With r²SCAN+rVV10, we obtain for initially bare Al(111), after adsorbing 10.9 Br per nm² (0.83 nm² cell) (remark: a rebuilt layer, which a real surface needn't reach; from a provisional projection) a pre-modification mean ICOHP of the Al-Al back bonds that survive, at surface Al that becomes bonded to 1 added Br of -1.93 eV and a bond-averaged ICOHP for intact back bonds from surface Al with 1 added Br to neighboring Al, after modification of -2.00 eV.